First-principles data

Ba1 Bi1 Li1 Te1 in I4/mmm, element: Bi by r2SCAN+rVV10 → field gradient Vzz at Bi -119.10 10²¹ V/m², asymmetry η of the gradient at Bi 0.24, quadrupole coupling of ²⁰⁹Bi 1215.3 MHz, frequency of ²⁰⁹Bi's highest NQR line 201.6 MHz
YThS2 in R-3m by r2SCAN → volume 22 Å³/atom
I1 In1 Li1 in C2/m by r2SCAN+rVV10 → least plasma energy over polarisations 0.04 eV, share of sunlight that a flat surface absorbs 36 %, plasmonic quality −ε1/ε2 at 633 nm 1.51, reflectance at 633 nm 66 %, contrast of the reflectance between polarisations at 633 nm 64 points, transmittance of daylight through a film 10 nm thick 81 %
Be2 Ni1 Zn1 in Fm3̄m by r2SCAN → volume 10 Å³/atom
CaSiO3 in Cmcm by r2SCAN (remark: without LO-TO splitting) → highest zone-center phonon frequency 1175 cm-1
A15 Mo₃Os in Pm3̄n by anisotropic Eliashberg theory in PBEsol → superconducting temperature by anisotropic Eliashberg theory 16.6 K; vs experiment: superconducting temperature 12.7 K (A15)
Ag2 As1 S4 Tm1 in P2 by HSE06 (remark: 4f levels left out) → theoretical least direct gap 2.23 eV
Cu1 In1 Pd4 Si1 in P4/mmm by r2SCAN → density 9.83 g/cm³, energy above competing phases 11 meV/atom, cohesive energy 4.44 eV/atom, states at Fermi level 0.20 per eV per atom
B4 N4 Te3 in P2 by r2SCAN → density 3.89 g/cm³, energy above competing phases 32 meV/atom, cohesive energy 5.58 eV/atom
Na1 Nb2 O6 Ta2 in P4/mmm by r2SCAN+rVV10 → width of the hyperbolic range of photon energy 0.00 eV, chroma C* 5, lightness L* 68, redness a* -4, yellowness b* 1, least plasma energy over polarisations 3.20 eV
I1 Mo1 S1 in F4̄3m by r2SCAN → energy above competing phases -3 meV/atom
H6 Ir1 Mg2 in Fm3̄m by linear response in PBEsol → electron-phonon coupling λ 2.19
Ba2 Hg17 in R3̄m, treated as non-magnetic by r2SCAN → volume 28 Å³/atom
I1 Ir1 Te1 in C2/m by r2SCAN+rVV10 → exfoliation energy 17.8 meV/Å²
ScTe2 in P-3m1 by r2SCAN+rVV10 → density 5.50 g/cm³, energy above competing phases 160 meV/atom, cohesive energy 4.12 eV/atom, states at Fermi level 0.60 per eV per atom
Li13 Pb3 in R3̄m by r2SCAN → root-mean-square Fermi velocity 5.72 10⁵ m/s, ratio of the middle to the lowest plasma frequency 1.6
Mg1 Pt5 Se1 in P4/mmm by r2SCAN → net magnetic moment 0.0 μB/atom
ordered BaCd₀.₅Zn₀.₅ in Fm3̄m by PBEsol → phonon-limited resistivity at 300 K 25 μΩ cm
Cd1 P8 Sc1 in P1̄ by PBEsol → formation energy -0.3 eV/atom
Bi1 S2 Sb1 Te1 in Pnma by r2SCAN, of the electrons alone, at long wavelengths → birefringence 0.914, refractive index 3.562
chalcopyrite InAlAs2 in I-42d by a calculation of effective masses (r2SCAN on HSE06's structure, without spin-orbit coupling) → hole mass in the lightest direction 0.48 mₑ, hole mass in the heaviest direction 0.50 mₑ, holes' distance to the next band at their edge 0.02 eV, electrons' least distance to the next band, among the states near their edge 0.51 eV, holes' least distance to the next band, among the states near their edge 0.00 eV, mean mass of the heavier carrier in r2SCAN 0.49 mₑ
Cu1 La1 Pb1 S3 in Cmcm by an optimally tuned hybrid (PBE-based, with a spin-orbit correction) → theoretical excess of the least direct gap over the band gap, by the optimally tuned hybrid 0.13 eV
Ir7 Tc1 in Fm3̄m by r2SCAN → formation energy -0.1 eV/atom
Bi1 K1 P2 Se6 in P2₁ by r2SCAN+rVV10 → lowest optical vibration at Γ 25 cm⁻¹, highest vibration at Γ, with the longitudinal shift 523 cm⁻¹, mean frequency of the polar vibrations 41 cm⁻¹
C2 K1 N2 Na1 O2 in R3m by r2SCAN → electronic permittivity 2.09, lowest optical vibration at Γ -3 cm⁻¹, highest vibration at Γ, with the longitudinal shift 2326 cm⁻¹
K4AuIn12Bi10 in I-43m by r2SCAN+rVV10 → net magnetic moment 0.0 μB/atom
As3 Lu3 Sr2 in I4/mmm by r2SCAN+rVV10 → formation energy -1.2 eV/atom
NaAlGe₂O₆ clinopyroxene by r2SCAN → volume 11 Å³/atom
As2 Cl6 O3 Zn3 in I4̄3m by r2SCAN+rVV10 → formation energy -1.3 eV/atom
Ge1 S2 in I4̄2d, gap: G0W0 by the Bethe-Salpeter equation (on r2SCAN's bands) → binding energy of the lowest singlet exciton by the Bethe-Salpeter equation 0.542 eV, separation of the first bright exciton from the lowest singlet 0.000 meV, separation of the lowest singlet from the first that isn't dark 0.000 meV, total oscillator strength of the first bright exciton 0.33 per nm³, best-polarised oscillator strength of the first bright exciton 0.5 per nm³, height of the lowest singlet exciton above the lowest triplet 243.3 meV
O7 Rb2 W2 in P2₁/c by HSE06 → theoretical least direct gap 4.50 eV
Li2Ba2MoO6 in R-3m by r2SCAN → density 5.45 g/cm³, cohesive energy 5.29 eV/atom